Simulation summary

amorphous In-Ga-Zn oxide (In:Ga:Zn = 2:1:3), O atom (of a hydroxyl; neighbours Ga at 1.91 Å (which has 4 O), Zn at 2.23 Å (5 O), In at 2.30 Å (6 O); H at 1.012 Å; 1.01 Å from the defect) at interstitial H (charge +1; as a hydroxyl; nearest metals Ga at 2.2 Å, Zn at 2.4 Å, Zn at 2.6 Å, Ga at 2.9 Å and In at 2.9 Å), 1 eV broadening, energy scale calibrated to ZnO's measured peak; r2SCAN with a full core hole (remark: not checked against measurements; a learned potential made the glass); σ$_{peak}$ (O K-edge absorption, 1st of 3 peaks) 0.97 Mb; O K-edge XANES peak height (absolute cross section, 2nd of 3 peaks) 1.61 Mb; O K-edge XANES intensity at the top of peak 3 of 3 (as a cross section) 0.39 Mb
the reaction Ir(hfac)(CO)2(g) + 7 H2O(g) → Ir(s) + CF3CHO(g) + 5 CO2(g) + 11/2 H2(g) + 3 HF(g), hfac: hexafluoroacetylacetonate; ωB97M-V with measured sublimation enthalpies (remark: this method missed its lab check); 298 K reaction enthalpy 0.38 eV
α-Ga$_2$O$_3$ (R-3c) doped with Mo on 6.25% of the Ga sites (2.6×10²¹ cm⁻³), neutral dopants arranged periodically, fixed undoped r2SCAN cell, without spin-orbit interaction; HSE06 on r2SCAN geometries (remark: not checked against measurements); calculated mean energy of the majority-spin Mo d level in the gap above the valence band edge 2.78 eV; calculated onset of the majority-spin Mo d-derived gap states above the VBM 2.72 eV; calculated top of the majority-spin-channel Mo d defect band in the gap, referenced to the VBM 2.91 eV; occupation of the majority-spin Mo d level in the band gap 100 %; Mo-projected weight of the spin-majority Mo d gap state 78 %
dissociation of adsorbed Al(iPr-amd)(C$_2$H$_5$) into adsorbed Al(C$_2$H$_5$) and adsorbed iPr-amd on Al-terminated Ni$_2$Al$_3$(10-11), iPr-amd: N,N'-diisopropylacetamidinate; rev-vdW-DF2 (remark: this method puts whole depositions too far uphill); energy change of the surface reaction, each species adsorbed on its own -0.07 eV
aqueous cleavage of the Si-N bond of Si(SiH3)3-NHSiH3 (a cluster model of silicon-rich nitride) by HF with H3O⁺, 3 more waters included explicitly, 1 mol dm⁻³ etchant with its components already associated, proceeds associatively; r2SCAN-D4/SMD//B3LYP-D4 (remark: this method missed its lab check); free energy of the pre-reaction complex with respect to the isolated reactants at 25 °C 19.7 kJ mol⁻¹; free energy of TS1 with respect to the isolated reactants at 25 °C (Si–F formation with 2 H transfers) 25.5 kJ mol⁻¹; ΔG(separated reactants → intermediate adduct) at 25 °C 6.2 kJ mol⁻¹; G$_{rel}$ of the product complex (25 °C, reference: infinitely separated reactants) -30.1 kJ mol⁻¹
ZnGaInO$_4$ (No. 10), gold-on-gallium substitution ($\mathrm{Au_{Ga}}$), Ga and Zn ordered in rows, charge -1, spin 1/2, about Cs symmetry, nucleus: O with 1 Ga at 1.82 Å, 2 Zn at 1.92 to 2.12 Å and 1 Au at 2.26 Å, 2.26 Å from the atom with the most spin, mean of 2 alike; HSE; net p-electron spin within the atom's projector augmented-wave sphere 0.082 electrons
Mo (No. 229), antimony impurity atom on the (110) facet, Sb atom adsorbed at the step, Sb–Sb spacing 8.1 Å along it, steps running along [1-11] between 11.5 Å terraces on non-reconstructed vicinal (5 4 -1); GGA-PBEsol (remark: converged only to about 0.04 eV); work function change relative to the clean surface 0.04 eV
the aqueous cleavage of the Si-H bond of Si(OH)3-H by HF2⁻ with NH4⁺, 3 further explicit waters, etchant at 1 mol/L, its parts already together, associative path; DLPNO-CCSD(T)/CBS//B3LYP-D4 plus ωB97M-V/SMD solvation (remark: this method missed its lab check); maximum Gibbs energy rise from the reactants or any minimum to a later transition state at 25 °C 65.8 kJ mol⁻¹; lg(k/s⁻¹) per bond from Eyring theory at 25 °C and c(preassociated etchant) = 1 mol/L 1.3
single adatom of Mn at a step of type A (square microfacet) on Rh(111); transition-state theory on RPBE with PBEsol's prefactor (remark: the same calculation in r2SCAN+rVV10 missed its lab check on barriers; the prefactor is assumed, and may be tenfold off); single-path rate of adatom descent at the step via atomic exchange at 25 °C 400 s⁻¹; single-path rate of adatom descent at the step via atomic exchange at 100 °C 37000 s⁻¹; single-path rate of adatom descent at the step via atomic exchange at 250 °C 6.2e+06 s⁻¹; single-path rate of adatom descent at the step via atomic exchange at 400 °C 1.1e+08 s⁻¹
clean (10-10) surface of wurtzite ZnO, surface O atom (bonded to 4 Zn; level with the adsorbate-free surface's top heavy atom) beside reacted ClF3 (split into ClF2 (on O and Zn) and F (on Zn)), areal coverage of 0.75 per square nanometer; r2SCAN on r2SCAN+rVV10 geometries (remark: other products may be lower); ground-state q$_{Bader}$(O) -1.25 e; Bader charge of O with the core hole (hole charge included) -0.79 e
RhSi (No. 62), vacancy-mediated lanthanum diffusion, Si sublattice, paired with V_Si, lattice parameters b < a < c; optB86b-vdW on r2SCAN geometries (remark: not checked against measurements; activation energies built on it missed their lab check); E$_m$ along [010] 2.17 eV; E$_m$ (3D), upper bound 2.84 eV; peak energy of the highest impurity–vacancy exchange step, measured from the most strongly bound impurity–vacancy pair 2.17 eV
the aqueous oxidation of the Si-Ge bond of SiF3-Ge(GeH3)3 (a cluster model of SiGe) by peracetic acid, 3 further explicit waters, etchant at 1 mol/L, an alternative to the lowest path found, multistep oxidation; LC-ωPBE-D3(BJ)/SMD//B3LYP-D4 (remark: this method missed its lab check; ωB97M-V's barriers for Ge and SiGe are far above those from measured etch rates); maximum Gibbs energy rise from the reactants or any minimum to a later transition state at 25 °C 68.8 kJ mol⁻¹
SiH3N(CH3)2 adsorbed on Si-terminated NiSi2(111) precovered with 8.7 Cl per nm², 1.15 nm² cell; r2SCAN+rVV10//rev-vdW-DF2 (remark: the same calculation in rev-vdW-DF2 missed its lab check on clean surfaces; the surface itself rearranges); adsorbate binding energy (negative = attractive) -0.38 eV
Al$_2$Pt (No. 225), unsupported 0.63-nm-thick nanosheet with (110) faces, made, 3 atomic layers thick, [1-10] transport direction, T = 300 K; PBEsol + non-self-consistent spin-orbit coupling on rescaled r2SCAN geometries (remark: not checked against measurements); ballistic conductance per width G/W at -0.2 eV relative to the Fermi level 4.83 G₀/nm; ballistic conductance per width G/W at -0.1 eV relative to the Fermi level 5.30 G₀/nm; ballistic conductance per width G/W at +0.1 eV relative to the Fermi level 4.40 G₀/nm; ballistic conductance per width G/W at +0.2 eV relative to the Fermi level 4.07 G₀/nm
amorphous oxide with a metal composition of In:Ga:Zn = 5:1:6, O atom (bonded to 2 In, 1 Ga and 1 Zn; 2.88 Å from the defect) at an O vacancy holding one H (charge +1; as H on metal; the missing O was bonded to 3 In; nearest metals In at 2.1 Å, In at 2.3 Å, In at 2.5 Å, Zn at 3.4 Å and In at 3.5 Å); r²SCAN (remark: not checked against measurements; a learned potential made the glass; without the cell's charged background, about 0.2 eV higher per unit of positive charge; with the core hole its sign may differ); O 1s binding energy shift in the initial-state approximation, relative to the O mean in the pristine film 0.44 eV; O 1s BE shift (initial state only, same atom, defective minus pristine) 0.05 eV
H$_2$(ads) → 2 H(ads) on Si-terminated tetragonal WSi$_2$(112), F precoverage 7.2 nm⁻², slab cell with a surface area of 1.24 nm²; harmonic transition-state theory on rev-vdW-DF2 (remark: this method missed its lab check on clean surfaces' barriers; the surface itself rearranges; may include a further rebuilding of the surface); log10 of the forward rate constant in s⁻¹ at 200 °C 0.0; log10 of the forward rate constant in s⁻¹ at 300 °C 1.7; log10 of the forward rate constant in s⁻¹ at 400 °C 3.0; lg(k$_{rev}$/s⁻¹) at 300 °C, site-normalised, unit coverages -0.2; decadic logarithm of the reactive sticking coefficient at 300 °C in the absence of blocking by the layer -10.1
near-interfacial V_O defect with one H atom added, a-HfO$_2$ on a-Al$_2$O$_3$, 0.9 Å deep in a-Al$_2$O$_3$, measured from interface 1; HSE (remark: one site in one model); M$_{tot}$ (spin) for charge state -1 0.00 μB; H–Al bond length, the shortest bond of the H atom, in charge state -1 1.796 angstrom; IAO partial charge on H (charge state -1) -0.27 e
aqueous conversion of [LaF2(OH)(H2O)4] (capped octahedral, singlet) to [LaF2(OH)(H2O)3] (octahedral, singlet), equation balanced using liquid H2O; ωB97M-V/SMD//B3LYP-D4 with 12 explicit outer waters and a learned potential's vibrations (remark: not checked against measurements; unsure by about 10 kJ/mol); standard Gibbs free energy change at 25 °C 16.0 kJ mol⁻¹
monoclinic HfO$_2$ (P21/c) alloyed with Mg and Mo at 6.25% and 6.25% of the metal sites, respectively, σ = 0, single SQS configuration, Hf$_{28}$Mg$_2$Mo$_2$O$_{64}$; r²SCAN (remark: not checked against measurements); minimum pseudocubic lattice parameter 5.097 angstrom; intermediate-length cell edge in the pseudocubic setting 5.158 angstrom; long-axis lattice parameter of the pseudocubic cell 5.284 angstrom
gas-phase dissociative ionization e⁻ + GeCl2(NMe3) → GeCl2⁺ + NMe3 + 2 e⁻; CCSD(T)//ωB97X-D3(BJ) (remark: not checked against measurements); thermochemical threshold at 0 K 11.38 eV
Si, hydrogen-sulfur pair ($\mathrm{H_{i}}$–$\mathrm{S_{Si}}$), charge 0, spin 1/2, about C3v symmetry, nucleus: Si with 4 Si at 2.35 to 2.36 Å, 5.88 Å from the atom with the most spin, mean of 3 alike; PBEsol on HSE06 geometries (remark: the cell is far too small for this state; the isotropic part lacks core polarization); isotropic hyperfine interaction with the ²⁹Si nucleus -19.4 MHz; anisotropic part b of the silicon-29 hyperfine interaction (where A∥ = a + 2b) -0.34 MHz
ZB GaN containing 16.7% beryllium and 16.7% germanium (cation basis), σ = 0, single SQS configuration, Ga$_{32}$Be$_8$Ge$_8$N$_{48}$; DFT-LDA (remark: not checked against measurements); relative energy with respect to the wurtzite phase -14.2 meV per formula unit
Ru (No. 194), (0001) cleavage through a layer of substitutional Ga on Ru sites, 1 Ga per 4 primitive in-plane unit cells (planar density 3.95 × 10¹⁴ cm⁻²), electrically neutral cell, fracture plane between layers 2.13 Å apart, Ga inside the crystal before fracture; r²SCAN (remark: r2SCAN probably overstates the clean faces' magnetism); Bader charge on Ga 0.49 e; nearest Ga–Ru separation 2.675 angstrom; expansion perpendicular to the sheet -0.02 angstrom
amorphous oxide of Ga and Zn in the atomic ratio 1:5, Zn atom (bonded to 4 O; 3.84 Å from the defect) at interstitial H (charge +1; as a hydroxyl; nearest metals Zn at 2.3 Å, Zn at 2.4 Å, Zn at 2.4 Å, Ga at 2.6 Å and Zn at 3.1 Å); LAK on r2SCAN geometries (remark: such values missed their lab check; a learned potential made the glass; includes a lasting rearrangement of the glass); ⁶⁷Zn quadrupole coupling constant (C_Q) 17.9 MHz